Calculated properties

Within DFT-PBEsol, Na2TaNbO6 [No. 146] (+1% biaxial strain parallel to (0001)) is found to have an E_strained − E_unstrained of 1.640 meV per atom and a ⟨σ∥⟩ (tension positive) of 2.469 GPa.